{"compound": "GeSeTe", "space_group": "P3m1, no. 156", "system": "isolated sheet, 3 ML", "method": "LDA", "cleavage energy [J/m2]": 0.3}
{"compound": "CdAt2", "space_group": "R-3m", "system": "sheet, 1 layer", "method": "rVV10", "cleavage energy [J/m2]": 0.3}
{"compound": "MoVPt2Se8", "space_group": "P2, no. 3", "system": "isolated sheet, 2 ML", "method": "rVV10", "cleavage energy [J/m2]": 0.4}
{"compound": "Cu2SnBr6", "space_group": "R-3, no. 148", "system": "isolated sheet, 1L", "method": "rVV10", "cleavage energy [J/m2]": 0.3}
{"compound": "CaThBr6", "space_group": "Pmma", "system": "sheet, 2 layers", "method": "r²SCAN+rVV10", "remark": "doubtful: a label or description may not fit the structure that was computed", "cleavage energy [J/m2]": 0.2}
{"compound": "Te2As2Se", "space_group": "R-3m, no. 166", "system": "isolated sheet, 1L", "method": "rVV10", "cleavage energy [J/m2]": 0.4}
{"compound": "ScAgP2Se6", "space_group": "P-31c", "system": "sheet, 1 layer", "method": "rVV10", "cleavage energy [J/m2]": 0.3}
{"compound": "La2GeI2", "space_group": "R-3m, no. 166", "system": "isolated sheet, 1L", "method": "HSE06+D3", "cleavage energy [J/m2]": 0.1}
{"compound": "CuP2BiSe6", "space_group": "R-3, no. 148", "system": "isolated sheet, 2 ML", "method": "HSE06+D3", "cleavage energy [J/m2]": 0.3}
{"compound": "ordered In0.875Ga0.125Se", "space_group": "Cm, no. 8", "system": "isolated sheet, 1L", "method": "r²SCAN+D3(BJ)", "cleavage energy [J/m2]": 0.3}
{"compound": "ordered Hf0.5Zr0.25Ti0.25S2", "space_group": "Pm, no. 6", "system": "isolated sheet, 2 ML", "method": "rev-vdW-DF2", "cleavage energy [J/m2]": 0.4}
{"compound": "VSiTe", "space_group": "P4/nmm, no. 129", "system": "isolated sheet, 2 ML", "method": "r²SCAN+D3(BJ)", "cleavage energy [J/m2]": 0.6}